Computed values

Task: estimate the transition-state theory on PBEsol with r2SCAN+rVV10's prefactor result for a single adatom of W on Cu(100) with one quarter of its top-layer sites taken by Ni (remark: not checked against measurements; probably depends on the cell's size; functionals disagree on its spin; the added element's arrangement is assumed; the prefactor is assumed, and may be tenfold off).
Answer: single-path rate of place exchange between adatom and surface atom at 25 °C 85000 s⁻¹, single-path rate of place exchange between adatom and surface atom at 100 °C 2.9e+06 s⁻¹, single-path rate of place exchange between adatom and surface atom at 250 °C 1.7e+08 s⁻¹ and single-path rate of place exchange between adatom and surface atom at 400 °C 1.6e+09 s⁻¹